Simulation summary

r²SCAN gives the (20-21) surface of CaCu5-type YCu5 (P6/mmm) a workfunction of 3.81 eV.
r²SCAN gives a trigonal Cu2ScLaSi2(0001) slab (P-3m1) a workfunction of 2.05 eV.
r²SCAN gives the (111) surface of LaCu5Sn (Pnma) a workfunction of 3.09 eV.
r²SCAN predicts that the (112) surface of Fe4GaAl3 (Pmmm) has a workfunction of 4.72 eV.
r²SCAN predicts that the (10$\bar{1}$4) face of Dy$_2$SeS (R$\bar{3}$m) has a workfunction of 2.39 eV.
r²SCAN gives the (10$\bar{1}$0) face of Rh$_2$Ge$_3$ (P6$_3$/mmc) a workfunction of 4.63 eV.
r²SCAN gives the (10$\bar{1}$1) face of Zr$_3$Nb$_2$Ga$_3$ (P6$_3$/mcm) a workfunction of 3.54 eV.
r²SCAN gives the (210) surface of V3Co (Pm-3n) (no spin) a workfunction of 4.25 eV.
r²SCAN predicts that the (201) face of CuSbSe (Pnma) has a workfunction of 4.53 eV.
r²SCAN predicts that the (331) face of full-Heusler Fe$_2$TaGa has a workfunction of 4.23 eV.
r²SCAN gives the (111) face of B2 GdZn a workfunction of 3.29 eV.
r²SCAN predicts that the (10$\bar{1}$) face of La$_3$PtSn$_3$ (C2/m) has a workfunction of 3.04 eV.
r²SCAN gives the (103) face of FeNi$_4$Zn$_3$ (P4/mmm) a workfunction of 4.63 eV.
r²SCAN predicts that the (010) surface of Ti4Ta2Nb5 (P-1) has a workfunction of 4.11 eV.
r²SCAN predicts that the (001) face of NbMoN (P4/nmm) has a workfunction of 2.71 eV.
r²SCAN gives the (221) face of CaNi$_3$Al$_2$ (Cmmm) (non-spin-polarized) a workfunction of 3.75 eV.
r²SCAN predicts that the (100) face of Sc$_3$AsTe$_3$ (P2$_1$/m) has a workfunction of 5.22 eV.
r²SCAN gives the (201) face of Zr$_3$TiN$_4$ (Cmmm) a workfunction of 2.22 eV.
RPBE predicts that the (210) face of BiPtTe (P2$_1$3) has a workfunction of 4.23 eV.
r²SCAN gives the (210) surface of NbPtSi (Pnma) a workfunction of 4.66 eV.
r²SCAN predicts that the (310) face of ScZr$_2$Si$_2$ (P4/mbm) has a workfunction of 3.67 eV.
r²SCAN predicts that the (010) face of La$_2$Pd$_2$Ge (C2/c) has a workfunction of 3.01 eV.
r²SCAN+rVV10 predicts that the (210) face of PaHfTc$_2$ (Fm$\bar{3}$m) has a workfunction of 3.61 eV.
r²SCAN+rVV10 predicts that the (011) surface of HfAsTe (Immm) has a workfunction of 5.01 eV.